First-principles data

Calculations on a neutral platinum vacancy defect (site 3 of 4) in MoPt9Cu2 in P4/mmm, tetragonal (48-atom supercell, referenced to the pure elements) with r2SCAN+D3(BJ) yield a formation energy of 1.7 eV.

With DFT (PBEsol), we obtain for a neutral sodium vacancy defect (site 2 of 2) in Na3Sr2CaSb2Bi in Amm2, orthorhombic (36-atom supercell, referenced to the pure elements) a formation energy of 1.4 eV.

Calculations on a neutral Pd-on-Y antisite in YPdBC in P4/nmm (32-atom cell, from the pure elements) with r2SCAN+rVV10 yield a formation energy of 5.1 eV.

Calculations on a neutral oxygen interstitial in HfFe2B2 in I4/mmm, tetragonal (40-atom supercell, referenced to the pure elements) with r2SCAN meta-GGA (remark: doubtful: two programs disagree under PBEsol) yield a formation energy of 1.6 eV.

Calculations on a neutral Ta vacancy in Ta3W2Mo3 in R-3m (32-atom cell, from the pure elements) with DFT (PBEsol) yield a formation energy of 5.0 eV.

Calculations on a neutral Ga-on-P antisite (site 3 of 3) in Ga6P5Sb in Cm (36-atom cell, from the pure elements) with DFT (PBEsol) yield a formation energy of 1.5 eV.

With DFT-LDA, we obtain for a neutral Ge vacancy (site 5 of 5) in SnGe5 in P-3m1 (36-atom cell, Ge-rich) (remark: doubtful: it includes the strain energy of another functional's geometry) a formation energy of 2.8 eV.

Calculations on a neutral arsenic-on-silicon antisite defect (site 1 of 2) in La8Si5As in I-4, tetragonal (28-atom supercell, referenced to the pure elements) with r2SCAN+SOC (remark: doubtful: it includes the strain energy of another functional's geometry) yield a formation energy of -1.9 eV.

With optPBE-vdW, we obtain for a neutral W-on-Hf antisite (site 1 of 2) in Hf2WIrO8 in Cmm2 (24-atom cell, from the pure elements) (remark: doubtful: it includes the strain energy of another functional's geometry) a formation energy of 5.6 eV.

With r2SCAN meta-GGA, we obtain for a neutral scandium-on-copper antisite defect (site 1 of 2) in Y5ScCu4 in P4/mmm, tetragonal (40-atom supercell, referenced to the pure elements) a formation energy of 1.6 eV.

With DFT (PBEsol), we obtain for a neutral copper vacancy defect in BaCuGa3 in I4mm, tetragonal (25-atom supercell, referenced to the pure elements) a formation energy of 0.9 eV.

With PET-OMat-S (machine-learned potential), we obtain for a neutral scandium vacancy defect in Sc2AgGa in Fm-3m, cubic (32-atom supercell, referenced to the pure elements) a formation energy of 1.9 eV.

Calculations on a neutral Zn interstitial in Zn6STe5 in Pm (24-atom cell, from the pure elements) with r2SCAN meta-GGA yield a formation energy of 2.5 eV.

With DFT (PBEsol), we obtain for a neutral N vacancy in Ba4Zn4N in I4/mmm (36-atom cell, from the pure elements) a formation energy of 1.1 eV.

Calculations on a neutral zirconium vacancy defect in HfZrCGe in P-6m2, hexagonal (32-atom supercell, referenced to the pure elements) with r2SCAN meta-GGA (remark: doubtful) yield a formation energy of 4.5 eV.

Calculations on a neutral Mg vacancy (4-fold site) in MgV2O4 in R3m (28-atom cell, from the pure elements) with r2SCAN meta-GGA (remark: doubtful: it includes the strain energy of another functional's geometry) yield a formation energy of 4.4 eV.

With HSE06 hybrid DFT, we obtain for a neutral palladium vacancy defect in L11 PdAg (supercell of 32 atoms, under palladium-rich conditions) (remark: doubtful: it includes the strain energy of another functional's geometry) a formation energy of 1.4 eV.

With AM05, we obtain for a neutral native aluminum interstitial in YPdAl in Pnma, orthorhombic (24-atom supercell, referenced to the pure elements) (remark: doubtful: it includes the strain energy of another functional's geometry) a formation energy of 1.8 eV.

Calculations on a neutral iridium vacancy defect (10-fold site) in Y5Ir3 in Cc, monoclinic (supercell of 32 atoms, under yttrium-rich conditions) with r2SCAN meta-GGA yield a formation energy of 0.5 eV.

With PET-MAD-S 1.6 (machine-learned potential), we obtain for a neutral sulfur-on-tungsten antisite defect in a sheet of WMoS3Se (36-atom supercell, referenced to the pure elements) a formation energy of 5.5 eV.

Calculations on a neutral platinum vacancy defect (site 1 of 4) in Pt9AuCu2 in P4/mmm, tetragonal (48-atom supercell, referenced to the pure elements) with HSE06 hybrid DFT (remark: doubtful: it includes the strain energy of another functional's geometry) yield a formation energy of 0.8 eV.

Calculations on a neutral Bi vacancy (site 2 of 2) in La8Bi4SbTe3 in R-3m (32-atom cell, from the pure elements) with BEEF-vdW (remark: doubtful: it includes the strain energy of another functional's geometry) yield a formation energy of 3.2 eV.

With rVV10, we obtain for a neutral tungsten vacancy defect (site 1 of 2) in WMoS2Te2 in Pm, monoclinic (24-atom supercell, referenced to the pure elements) a formation energy of 2.8 eV.

With rev-vdW-DF2, we obtain for a neutral silver vacancy defect (next to 2 Ag, 9 Al and 1 Cu) in Ag2CuAl4 in Imm2, orthorhombic (35-atom supercell, referenced to the pure elements) (remark: doubtful: it includes the strain energy of another functional's geometry) a formation energy of 0.3 eV.

With DFT-LDA, we obtain for a neutral carbon interstitial in Ti4Ir3 in P6_3/m, hexagonal (supercell of 28 atoms, under titanium-rich conditions) (remark: doubtful: it includes the strain energy of another functional's geometry) a formation energy of -1.3 eV.

Calculations on a neutral hydrogen interstitial in CaLa6Te8 in I4/mmm, tetragonal (30-atom supercell, referenced to the pure elements) with PET-OMat-S (machine-learned potential) yield a formation energy of 0.0 eV.

With MS-B86bl, we obtain for a neutral tin-on-silicon antisite defect (next to 3 Si and 1 Sn) in ordered Si2.5Sn1.5C in Cm, monoclinic (30-atom supercell, referenced to the pure elements) (remark: doubtful: it includes the strain energy of another functional's geometry) a formation energy of 0.5 eV.

With MACE-MPA-0 (machine-learned potential), we obtain for a neutral iron-on-silver antisite defect in FePd9Ag2 in P4/mmm, tetragonal (24-atom supercell, referenced to the pure elements) a formation energy of -0.2 eV.

With r2SCAN meta-GGA, we obtain for a neutral oxygen vacancy defect (site 9 of 12) in BaPdI4O12 in P1, triclinic (36-atom supercell, referenced to the pure elements) a formation energy of 1.6 eV.

With rMS-RPBEl, we obtain for a neutral copper vacancy defect in KCuH2 in C2/m, monoclinic (32-atom supercell, referenced to the pure elements) (remark: doubtful: it includes the strain energy of another functional's geometry) a formation energy of 1.1 eV.

Calculations on a neutral platinum vacancy defect in TiMo5PtAl in Pmm2, orthorhombic (32-atom supercell, referenced to the pure elements) with HSE06 hybrid DFT (remark: doubtful: it includes the strain energy of another functional's geometry) yield a formation energy of 4.6 eV.

With HSE06 hybrid DFT, we obtain for a neutral selenium-on-tellurium antisite defect (next to 1 Cd and 3 Hg) in Cd2Hg4Se3Te3 in Cm, monoclinic (36-atom supercell, referenced to the pure elements) (remark: doubtful: it includes the strain energy of another functional's geometry) a formation energy of -0.1 eV.